DFT results

1. Ba2ThTiO6 (Fm-3m, no. 225): HSE06 ΔEf -3.30 eV per atom
2. Mn3SnH (Pm-3m): r²SCAN ΔEf -0.10 eV per atom